| Formula | Space group | System | Theory | Result |
|---|---|---|---|---|
| MnCo3Ga4(104) | P4/mmm, tetragonal | - | r2SCAN meta-GGA | DFT-r2SCAN H2O adsorption energy -0.45 eV; DFT-r2SCAN NH3 adsorption energy -0.76 eV; adsorption energy of H2O relative to that of NH3 at the r²SCAN level 0.317 eV |
| NaNdW2O8 | I-4 | (112) surface | r2SCAN meta-GGA | DFT-r2SCAN H2O adsorption energy -1.28 eV |
| Er2MoO6 | C2/c | (42-1) surface, slab: large | r2SCAN meta-GGA | DFT-r2SCAN H2O adsorption energy -1.46 eV |
| Ca3Ni4Ga4(211) | I-43m, cubic | - | r2SCAN meta-GGA | DFT-r2SCAN H2O adsorption energy -0.87 eV; DFT-r2SCAN NH3 adsorption energy -0.92 eV; adsorption energy of H2O relative to that of NH3 at the r²SCAN level 0.053 eV |
| Cu4Ge(121) | I4/m, tetragonal | - | r2SCAN meta-GGA | DFT-r2SCAN H2O adsorption energy -0.31 eV; DFT-r2SCAN NH3 adsorption energy -0.61 eV; adsorption energy of H2O relative to that of NH3 at the r²SCAN level 0.299 eV |
| Y12Ni6Sb(110) | Im-3, cubic | - | r2SCAN meta-GGA | DFT-r2SCAN H2O adsorption energy -1.03 eV; DFT-r2SCAN NH3 adsorption energy -0.98 eV; adsorption energy of H2O relative to that of NH3 at the r²SCAN level -0.050 eV |
| Ba5V5O14(11-20) | P-3m1, trigonal | - | r2SCAN meta-GGA | DFT-r2SCAN H2O adsorption energy -1.08 eV |
| MnPt4Cu3(114) | I4/mmm, tetragonal | - | r2SCAN meta-GGA | DFT-r2SCAN H2O adsorption energy -0.61 eV; DFT-r2SCAN NH3 adsorption energy -0.95 eV; adsorption energy of H2O relative to that of NH3 at the r²SCAN level 0.345 eV |